Compound, System, Theory, Remark, (+2/0) charge transition level above the VBM of amorphous InGa3Zn2O8 [eV]
an O vacancy with added 2 H near the interface of amorphous HfO2 on amorphous InGa3Zn2O8, 0.7 Å into the amorphous InGa3Zn2O8 from interface 1, HSE06, one site in one model; one charge is only metastable; the glass itself may hold the carrier; the passivant doesn't stay bonded at the defect; this method missed its lab check, 3.80